1. Ge₂PN₃ (space group No. 4): DFT-PBEsol electron effective mass m* 0.60 m0
2. sodium mercury selenide NaHgSe (space group No. 12): DFT (LDA) electron effective mass m* 0.21 m0
3. Si3GeS8 (space group P1): HSE06+D3(BJ) electron effective mass m* 0.96 m0
4. BaCa4Te5 (space group C2/m): DFT-PBEsol (remark: doubtful) electron effective mass m* 0.35 m0
5. gallium chloride GaCl (space group No. 12), 2D sheet, number of layers: 3: r²SCAN+D4 (remark: doubtful) electron effective mass m* 0.51 m0
6. Cs₂ZnSnTe₂Se₂ (space group No. 5): DFT (LDA) electron effective mass m* 0.38 m0
7. lanthanum yttrium gallium nitride La₂YGa₃N₆ (space group No. 5): SOGGA electron effective mass m* 0.73 m0
8. Pb₃CdSSe₃ (space group No. 44), 2D sheet, 1-layer slab: DFT-HSE06 electron effective mass m* 0.23 m0
9. Ba₂Sr₂N₂FBr (space group No. 10): DFT-PBEsol (remark: doubtful) electron effective mass m* 0.60 m0
10. GeP (space group No. 164), 2D sheet, 1-layer slab: rev-vdW-DF2 electron effective mass m* 0.34 m0
11. Ac4Ag4O4SeS3 (space group I4mm): DFT-PBEsol electron effective mass m* 0.21 m0
12. potassium strontium chromium oxide K₂SrCr₂O₈ (space group No. 166): DFT-HSE06 electron effective mass m* 2.68 m0
13. silver mercury bromide Ag₂HgBr₄ (space group No. 121): TASK electron effective mass m* 0.49 m0
14. mercury zinc telluride HgZn₂Te₃ (space group No. 9): r²SCAN-L electron effective mass m* 0.06 m0
15. Cs2ZrCl4Br2 (space group C2/m): WC (remark: doubtful) electron effective mass m* 2.35 m0
16. Rb₂Tl₃AgO₂S (space group No. 25): MS0 (remark: doubtful: the gap is so narrow that the bands may be inverted) electron effective mass m* 0.56 m0
17. O3-NiO₂, 2D sheet, number of layers: 3: r²SCAN+D3(BJ) electron effective mass m* 0.87 m0
18. CdI2-type SiS₂ (space group No. 164), 2D sheet, number of layers: 3: HISS electron effective mass m* 0.26 m0
19. Sr₄Po₃S (space group No. 221): DFT-r2SCAN electron effective mass m* 0.36 m0
20. K₂BeGeCl₆ (space group No. 146): optB86b-vdW electron effective mass m* 0.88 m0
21. Pb₅S₂I₆ (space group No. 12): HSE12s electron effective mass m* 0.44 m0
22. Mg3ZnW4O16 (space group C2): DFT-PBEsol electron effective mass m* 2.02 m0
23. HfZrS2Se2 (space group Cm): rVV10 (remark: doubtful) electron effective mass m* 0.60 m0
24. Ba₂CuAsO (space group No. 11): SOGGA11 (remark: doubtful) electron effective mass m* 0.80 m0